amorphous InGaZnO4 (cooled at 270 K/ps), Ga atom (bonded to 4 O; 3.49 Å from the defect) at interstitial H (charge -1; as H on metal; nearest metals Zn at 1.7 Å, In at 1.8 Å, Zn at 2.9 Å, Ga at 3.2 Å and In at 3.4 Å); LAK on r²SCAN geometries (remark: such values missed their lab check; a learned potential made the glass; usually not the lowest form at this charge; includes a lasting rearrangement of the glass; the sign means little, as η is near 1); ⁷¹Ga quadrupole coupling constant (C_Q): 10.5 MHz
ferroelectric Pca2_1 ZrO2(111) film sandwiched between N-terminated MoN(0001) electrodes under short-circuit conditions, 6 cation layers thick, NiAs-type MoN strained to match the film, abrupt interfaces, single domain, polarization referenced to cubic fluorite; LDA on r²SCAN+rVV10 geometries (remark: the same calculation in HSE06 missed its lab check; an electrode reconstructed; the film became distorted at an interface); Φn (P pointing away from the interface): 2.49 eV; conduction-band offset from the electrode Fermi level (P toward the interface): 2.24 eV; p-type Schottky barrier with polarisation pointing away from the interface: 1.32 eV; EF − EV at the interface that the polarisation points towards: 1.57 eV
SiF4 on the bare copper (111) surface, intact molecule, surface coverage 1.14 nm^-2; rev-vdW-DF2 (remark: the same calculation in r2SCAN+rVV10 missed its lab check); adsorption energy, defined as E(adsorbate/surface) − E(surface) − E(free adsorbate): -0.19 eV
reaction Ru(C6H6)(chd)* → Ru(chd)* + C6H6* on Ru(0001) precovered with 5.0 O per nm², 1.59 nm² cell, chd: 1,3-cyclohexadiene; harmonic transition-state theory on optB88-vdW//rev-vdW-DF2 (remark: the same calculation in rev-vdW-DF2 missed its lab check on clean surfaces' barriers; DFT didn't follow the whole path; the saddle is mainly another motion than the bond's breaking; may be too fast, as any rise to the separated fragments isn't counted); log10 of the forward rate constant in s⁻¹ at 200 °C: 0.1; log10 of the forward rate constant in s⁻¹ at 300 °C: 2.2; log10 of the forward rate constant in s⁻¹ at 400 °C: 3.6
one Ru adatom on free-standing 1L 1H-MoS2 with one substitutional Re (Re_Mo), at its final position after adsorption; r²SCAN+rVV10 (remark: this method missed its lab check); atom–sheet distance, measured from the sheet's mid-plane: 2.64 Å
monoclinic ZrO2, As_Zr defect, direction-averaged, q = -1, n_def = 1e20 cm⁻³, carrier-phonon scattering not included; r²SCAN + T-matrix and Boltzmann transport (remark: this method missed its lab check on dopants that give free carriers; the host's anharmonic force constants fit less well than usual); phonon thermal conductivity at room temperature with the defect's mass mismatch but unchanged force constants: 10.7 W/m·K
reaction O2* → 2 O* on Al-terminated RuAl(100) precovered with 16.7 O per nm², surface cell area 1.07 nm²; harmonic transition-state theory on RPBE//rev-vdW-DF2 (remark: the surface itself rearranges; the layer rearranges into a lower form than its reference; the layer has a lower arrangement that the search missed; the barrier may be too high, as the path starts above the reactants' lowest state; counts from the reactant's rearranged layer; the top may be too high, as its layer is in a higher form than the reactant's; no saddle was found on the path); common logarithm of the rate constant of the back reaction in s⁻¹ per site, at 300 °C and unit coverages: -63.1
C40 VSi2 (P6222); PBEsol + Boltzmann transport (remark: the same calculation in r2SCAN missed its lab check); electron-phonon resistivity at 673 K along [100]: 129 uOhm cm; c-axis phonon-limited resistivity at 673 K: 64.6 uOhm cm; orientationally averaged phonon-limited resistivity at 673 K: 96.9 uOhm cm
a-Al2O3 (7.2 OH/nm²), reaction [C2H5O]* + Hf(NMe2)4 → NMe2* + [C2H5O]Hf(NMe2)3 (Hf(NMe2)4 = tetrakis(dimethylamido)hafnium) at a full inhibitor layer of ethanol (bound by EtOH + OH* → C2H5O* + H2O; 5.4 per nm²), less one molecule per cell,, 1.11 nm² supercell; ωB97M-V//r²SCAN+rVV10 (remark: not checked against measurements; from a constrained structure, not a true saddle; one patch of a glass that a learned potential made; the slab has a lower form); saddle-point energy relative to the isolated reactants: 0.07 eV; transition-state energy relative to the adsorbed state: 1.06 eV
hydroxylated monoclinic HfO2 (-111) facet with 2.3 terminal OH and 2.3 μ-OH groups per nm², O atom (in C9H24HfN3O3; bonded to H and O; donating an H bond to O) of the adsorbed product of the step O-Hf(NEtMe)3* + O3 → O-Hf(NEtMe)2(NMeCHMe-OOOH)* (earlier: Hf(NEtMe)4 binds at O-H and loses NEtMe as HNEtMe), coverage = 0.76/nm2; PBEsol ΔSCF on r²SCAN+rVV10 geometries (remark: not checked against measurements; the product may have lower forms; less sure, as electrons probably drifted into a level that the hole pulls down); chemical shift ΔEb of the oxygen 1s binding energy relative to oxygen bonded to oxygen in O3 vapour: -2.85 eV
alpha-quartz SiO2, Bi_Si defect, ground-state structure at each charge state q; DFT (r2SCAN) (remark: a doubtful state; not checked against measurements); lowest eigenvalue of the elastic dipole tensor in charge state -1, with the Fermi level at the VBM (positive for lattice expansion): 4.3 eV; elastic dipole tensor, middle principal component, q = -1, EF at VBM, positive if the defect expands the lattice: 5.5 eV; P1 in the -1 charge state for EF = Ev (elastic dipole principal values ordered P1 ≥ P2 ≥ P3, positive for dilatation of the crystal): 12.7 eV
gaseous Mg(SiH3)2, name: bis(silyl)magnesium; ωB97M-V without VV10//ωB97X-D3(BJ); net dipole moment: 0.00 D
fifth transition state in the aqueous cleavage of the Si-N bond of Si(NHSiH3)2(NH2)-NH2 (a cluster model of silicon nitride) by water (helped by H2PO4⁻), 3 further explicit waters, etchant at 1 mol/L, associative path; at this point: Si-O breaks; ωB97M-V/SMD//B3LYP-D4; Si-N WBO (bond to leaving group): 0.44; partial charge on the central Si from IAO population analysis: 1.74 e; leaving-nitrogen IAO charge: -0.77 e
the gas-phase reaction Ru(CH2CHCHCH2)(PhEt) → Ru(PhEt) + CH2CHCHCH2, PhEt: ethylbenzene; a collision-limit estimate on r²SCAN-D4//PBE0-D3(BJ) with Lindemann falloff (remark: not checked against measurements; the products need a change of spin); log10(k_max / s⁻¹) at 300 °C in 100 Pa N2, with k_max an upper bound on the rate constant: -12.1
clean cobalt (0001) surface, reaction Ta(NMe2)5 → C10H29N5Ta* + H* (by C-H scission; Ta(NMe2)5 = pentakis(dimethylamido)tantalum), 0.84 nm² supercell; rev-vdW-DF2//r²SCAN+rVV10 (remark: r2SCAN+rVV10 missed its lab check on barriers; crowded by its periodic images); transition-state energy relative to the adsorbed state: 0.42 eV; saddle-point energy relative to the isolated reactants: -0.76 eV
aqueous [Zn(C6H4O2)2]²⁻ ion, distorted tetrahedral, singlet, ligand bound by 4 phenolic O; ligand, in any protonation state: catecholate; B3LYP-D4/C-PCM with no outer waters; maximum harmonic vibrational wavenumber: 3181 cm⁻¹
the gas-phase dissociative electron attachment e⁻ + ZrF(NMe2) → ZrF⁻ + NMe2; CCSD(T)//ωB97X-D3(BJ) (remark: not checked against measurements; a ground state's spin is unsure); thermochemical threshold at 0 K: 2.96 eV
the gas-phase dissociative electron attachment e⁻ + PtCl4 → PtCl3⁻ + Cl; ωB97M-V//ωB97X-D3(BJ) (remark: not checked against measurements); thermochemical threshold at 0 K: -2.66 eV
amorphous TiO2 with 4.1 OH per nm², reaction [C5H5N]H* + HfCl4 → [C5H5N]HfCl3* + HCl at a full inhibitor layer of pyridine (bound by pyridine + H* → C5H6N*; 1.4 per nm²), 1.46 nm² cell, gas at 10 Pa; transition-state theory on rev-vdW-DF2//r²SCAN+rVV10 (remark: not checked against measurements; a lower path may exist; an unconfirmed saddle; one patch of a glass that a learned potential made; the reference layer relaxed to a lower form; with estimated vibrations); log k (base 10, k in s⁻¹) for the surface reaction from the adsorbed state at 250 °C: -1.2
brookite TiO2 with 2 Al for Ti and 2 Ta for Ti in 8 formula units, lowest-energy config. found, stress σ = 0; DFT-PBEsol (remark: the same calculation in r2SCAN+rVV10 missed its lab check; these methods wrongly put other TiO2 phases below rutile; the brookite cell's phonons weren't tested); E − E_rutile: -41.1 meV per formula unit
excess Cu atom in non-crystalline TiSi, initially placed in the largest voids and relaxed, averaged over sites; DFT (r2SCAN) (remark: not checked against measurements; a learned potential made the glass); solution energy referenced to bulk Cu: -0.01 eV
gas-phase ligand exchange IrCp(CO)2 + Al(CH3)3 → Ir(CH3)(CO)2 + Al(CH3)2Cp; PW6B95-D3(BJ) on a saddle from the learned potential OrbMol-v2 (remark: not checked against measurements; DFT didn't confirm this saddle); electronic energy of the transition structure in step 2 of the 2-step singlet mechanism referenced to the isolated reactants: -2.7 kJ mol⁻¹
Si3N4(0001) (β phase, clean surface), band of the C-C stretch of CH3 bonded to C (mixed with the rock of CH3 bonded to C; the lower in wavenumber of 2 such; one mode per cell) at the reacting site after the step Hf(NEtMe)4 → Hf(NEtMe)3* + NEtMe*, cell area 1.5 nm²; r²SCAN+rVV10 (remark: not checked against measurements; the product may have lower forms); absolute IR intensity A per cell (E-field perpendicular to the surface): 11 km/mol
isolated Ca atom on a suspended pristine 1T-HfS2 monolayer; HSE06+rVV10 on r²SCAN+rVV10 geometries (remark: the same calculation in r2SCAN+rVV10 missed its lab check; may not be converged); saddle-point energy for permeation relative to the free atom: 2.10 eV
gaseous La(OH)2⁻, singlet, anion of: dihydroxolanthanum; ωB97X-D3(BJ); ZPVE: 0.629 eV; min. harmonic vib. freq.: 101 cm⁻¹; maximum harmonic vibrational wavenumber: 3999 cm⁻¹
Ru(EtCp)2 adsorbed on 4H-SiC(0001), with one H on each top Si atom, intact molecule, surface coverage 1.02 nm^-2; r²SCAN+rVV10; d_min(H_ads···H_surf), nonbonded: 2.22 Å
Pt substituting for one Si atom at a depth of 0.5 Å in Si-terminated tetragonal MoSi2(112); r²SCAN+rVV10 on rescaled rev-vdW-DF2 geometries (remark: the same calculation in rev-vdW-DF2 missed its lab check on pure metals); substitution energy E_sub (Pt on the Si site, elemental solid reference states): -0.21 eV; E_segr from a like site at 4.4 Å depth to this site (negative if exothermic): -2.58 eV
amorphous In-Ga-Zn oxide (In:Ga:Zn = 1:3:2), Ga atom (bonded to 4 O; 2.53 Å from the defect) at an O vacancy (charge +2; the missing O was bonded to 1 In, 1 Ga and 1 Zn; nearest metals In at 2.2 Å, Ga at 2.5 Å, Zn at 2.7 Å, Zn at 3.0 Å and Ga at 3.8 Å); DFT (r2SCAN) (remark: such values missed their lab check; a learned potential made the glass; includes a lasting rearrangement of the glass; the sign means little, as η is near 1); ⁷¹Ga quadrupole coupling constant (C_Q): 19.1 MHz; quadrupole asymmetry parameter η: 0.96
amorphous ternary oxide containing gallium and zinc in a mole ratio of 5 to 1, Ga atom (bonded to 4 O at 1.79 to 1.92 Å), non-defective cell, melt-quench realization 2; DFT (r2SCAN) (remark: such values missed their lab check; a learned potential made the glass); ⁷¹Ga quadrupole coupling constant (C_Q): 23.6 MHz; quadrupole asymmetry parameter η: 0.76
reaction TaF3Cl(g) + e⁻ → TaF2Cl(g) + F⁻(g); CCSD(T)//ωB97X-D3(BJ) (remark: not checked against measurements); thermochemical threshold at 0 K: 2.33 eV
gas-phase ion-pair formation e⁻ + MoCpH(CO)2 → MoCp(CO)2⁺ + H⁻ + e⁻; ωB97M-V//ωB97X-D3(BJ) (remark: not checked against measurements; a ground state's spin is unsure); thermochemical threshold at 0 K: 8.74 eV
initially clean Ge(100)-p(2×2) with buckled dimers after adsorption of 12.5 N atoms per nm², 1.28 nm² surface cell; r²SCAN+rVV10 (remark: a rebuilt layer, which a real surface needn't reach); pre-modification mean Bader charge, lifted surface Ge bonded to 2 added N: -0.06 e; average Bader charge after modification on lifted surface Ge bonded to 2 added N: 1.11 e; avg. d(Ge–Ge) of intact backbonds before modification (lifted surface Ge bound to 2 added N): 2.528 Å; mean Ge–Ge back-bond length after modification (intact bonds, lifted surface Ge bound to 2 added N): 2.677 Å